Simulation summary

Dy2Ti2O7 in Fd-3m / r2SCAN / average atomic basin volume of dysprosium from Bader analysis: 13.1 Å^3 / average atomic basin volume of titanium from Bader analysis: 6.8 Å^3 / average atomic basin volume of oxygen from Bader analysis: 12.6 Å^3